## amorphous phase of In-Ga-Zn-O with 2:1:3 cation stoichiometry, O atom (bonded to 2 In, 1 Ga and 1 Zn; 3.89 Å from the defect) at an O vacancy (charge +2; the missing O was bonded to 3 In and 1 Zn; nearest metals In at 2.1 Å, In at 2.4 Å, In at 2.7 Å, Zn at 2.8 Å and Zn at 3.4 Å)
r²SCAN results
remark: such values missed their lab check; a learned potential made the glass; includes a lasting rearrangement of the glass
¹⁷O quadrupolar coupling constant C_Q: 2.45 MHz
EFG asymmetry parameter η: 0.25

## amorphous gallium-zinc oxide (1:5 Ga:Zn), O atom (bonded to 1 Ga and 2 Zn at 1.82 to 1.97 Å) (the higher in coupling of 2 such), defect-free, quenched sample 4
LAK on r2SCAN geometries results
remark: such values missed their lab check; a learned potential made the glass
¹⁷O quadrupolar coupling constant C_Q: 5.18 MHz